{"compound": "monoclinic Mg5ZnO6", "space_group": "C2/m, No. 12", "system": "phosphorus substitutional on oxygen (P_O) (next to 6 Mg), 1/12 substitution", "method": "DFT-PBE", "unit-cell parameter a [angstrom]": 16.24, "unit-cell parameter b [angstrom]": 3.084, "unit cell dimension c [angstrom]": 5.362, "average bond length at the dopant site (6 nearest neighbors) [angstrom]": 2.364, "change in cell volume per atom [%]": 9.032}
{"compound": "monoclinic SnPtSe4", "space_group": "C2/m, No. 12", "method": "r2SCAN+rVV10", "atomic volume [A^3/atom]": 24.3}